Calculated properties

formula  symmetry  case  method  remark  result
wurtzite GaN  -  fluorine–manganese defect pair (Fᵢ–Mn_Ga), charge 0, spin 3/2, about Cs symmetry, nucleus: Ga with 4 N at 1.95 to 2.05 Å and 1 F at 2.04 Å, 3.15 Å from the atom with the most spin, mean of 2 alike  DFT-HSE06  -  ⁶⁹Ga quadrupole coupling constant 13.6 MHz; EFG asymmetry parameter η 0.61; N↑ − N↓ in the atom's Voronoi cell 0.007 electrons; integrated s spin density inside the atomic PAW sphere 0.003 electrons; PAW-sphere p spin population of the atom 0.006 electrons
beta-Ga2O3  C2/m  Li on Ga's site next to Ti on Ga's site, charge 0, spin 1/2, on the Ga site with 4 O at a mean 1.84 Å and the Ga site with 6 O at a mean 2.00 Å, about C1 symmetry, nucleus: Ga with 6 O at 1.92 to 2.08 Å, 2.01 Å from the atom with the most spin  PBEsol on HSE06 geometries  the sign means little, as η is near 1  ⁶⁹Ga quadrupole coupling constant -6.91 MHz